| Compound | Functional | Remark | Result |
|---|---|---|---|
| PtTeS on MoSe2 | r2SCAN+rVV10 | - | binding energy 16.87 meV/Å²; spacing 3.315 Å; interface dipole 0.273 eV |
| a-Zr$_{0.8}$Mg$_{0.2}$O$_{1.54}$N$_{0.17}$/GaN interface | dielectric-dependent PBE0 | a learned potential made the glass | calculated insulator gap 5.017 eV |